crystal & system & functional & remark & result \\
\hline
bare a-Al2O3 surface & surface Al atom (bonded to 3 O, and to Br of the adsorbate; 0.1 Å below the adsorbate-free surface's top heavy atom) beside reacted HBr (split into Br (on Al) and H (on O)), surface concentration Γ = 0.90 nm⁻² & r2SCAN ΔSCF on r2SCAN+rVV10 geometries & its lab check passed, but had no case like this; one small patch, and a learned potential made the glass; its calibration, in a metal, may not carry over; other products may be lower & E_B(Al 2p3/2) (adsorbate-free surface E_vac = 0, calibrated to one experimental line) 79.91 eV \\
elementary step Ir(CH2CHCH2)3* → Ir(CH2CHCH2)2* + CH2CHCH2* on Ir(111) in the presence of 3.1 preadsorbed CH2CHCH2 per nm² & A = 1.61 nm² & rev-vdW-DF2 & - & Ir–C distance in the transition state, breaking bond 2.89 Å; transition-state imaginary-mode wavenumber with immobile slab atoms, sign dropped 72 cm⁻¹; net Bader charge on the adsorbate in the activated complex -0.11 e; zero-point energy correction to the forward activation energy -0.03 eV \\